ZnHfS3 in R-3c by vdW-DF3-opt2 → cell volume per atom 20.8 Å^3/atom
Ga5N3As2 in R3m by PET-OMat-S (machine-learned potential) (remark: without LO-TO splitting) → highest phonon wavenumber at q = 0 (without LO–TO splitting) 605 cm^-1